When SiH3(NMe2) adsorbed on Mo(110), with half a layer of O in threefold hollows (2×1) (non-dissociative adsorption, θ = 0.89 nm⁻²) is calculated with r²SCAN+rVV10 (remark: at best metastable, as a reacted form is lower in r2SCAN+rVV10), the shortest H(adsorbate)-Mo(surface) bond length is 1.89 Å, the largest-magnitude change in Si-H bond length on adsorption (signed) is 0.133 Å and the largest-magnitude change in Si-N bond length on adsorption (signed) is -0.026 Å.